Simulation summary

formula  system  theory  remark  zinc-67 quadrupolar coupling C_Q [MHz]
InGaZnO4 (amorphous, low density, 4.75 g/cm³)  Zn atom (bonded to 3 O; 3.97 Å from the defect) at an O vacancy holding one H (charge +1; as H on metal; the missing O was bonded to 2 Ga and 1 Zn; nearest metals Zn at 2.0 Å, Ga at 2.5 Å, Ga at 3.3 Å, In at 3.6 Å and In at 3.7 Å)  HSE06 on r2SCAN geometries  such values missed their lab check; a learned potential made the glass; includes a lasting rearrangement of the glass  50.1